Calculated properties

According to GGA-PBE, the (11-20) surface of MgZn2Te3 (P3m1, trigonal) (thickness t = 4.4 Å) has a specific surface energy of 0.2 J/m2.

According to vdW-DF-cx, the (1 0 0) surface of ordered W0.5Mo0.5 (Cmmm, orthorhombic) (thickness t = 11.1 Å) (remark: doubtful: it includes the strain energy of another functional's geometry) has a specific surface energy of 4.2 J/m2.

In the lab, Y2O3 (cubic, Ia-3) shows a mean surface energy of 1.66 J/m² (surface enthalpy). At the GGA-PBE level, the (11-20) surface of hexagonal yttria (P-3m1, trigonal) (thickness t = 3.7 Å) shows a specific surface energy of 1.1 J/m2.

According to GGA-PBE, the (0001) surface of Mo2P2O (R-3m, rhombohedral) (thickness t = 6.2 Å) (remark: doubtful: it includes the strain energy of another functional's geometry) has a specific surface energy of 0.8 J/m2.

According to SevenNet-l3i5 (machine-learned potential), the (11-20) surface of Cu2GaInO4 (P-3m1, trigonal) (thickness t = 6.3 Å) has a specific surface energy of 0.6 J/m2.

At the GGA-PBEsol level, the (11-20) surface of alpha-lithium gallate (R-3m, rhombohedral) (thickness t = 4.3 Å) (remark: doubtful: it includes the strain energy of another functional's geometry) shows a specific surface energy of 2.0 J/m2.

According to PET-MAD-S 1.6 (machine-learned potential), the (0 1 0) surface of Ge2SiN4 (P2_1/m, monoclinic) (thickness t = 4.5 Å) has a specific surface energy of 2.6 J/m2.

According to GGA-PBE, the (11-20) surface of ferroelectric lithium tantalate (thickness t = 10.3 Å) (remark: doubtful: it includes the strain energy of another functional's geometry) has a specific surface energy of 1.1 J/m2.

According to PW91, the (1 0 0) surface of TiW4 (C2/m, monoclinic) (thickness t = 12.8 Å) has a specific surface energy of 3.5 J/m2.

According to GGA-PBEsol, the (1 0 0) surface of C11b niobium disilicide (thickness t = 8.2 Å) (remark: doubtful: it includes the strain energy of another functional's geometry) has a specific surface energy of 2.6 J/m2.

At the r²SCAN level, the (0 0 1) surface of ruthenium (Fm-3m, cubic) (thickness t = 9.4 Å) (remark: doubtful: it includes the strain energy of another functional's geometry) shows a specific surface energy of 3.2 J/m2.

At the PET-MAD-S 1.6 (machine-learned potential) level, the (11-20) surface of TaNbN (P3m1, trigonal) (thickness t = 4.6 Å) shows a specific surface energy of 2.9 J/m2.